rock-salt HfN (space group Fm-3m), compare: structure
functional: PBEsol against the same structure relaxed again
E − E$_{ref}$ (PBEsol, ref: lower-energy structure in the trial report): 19 meV per atom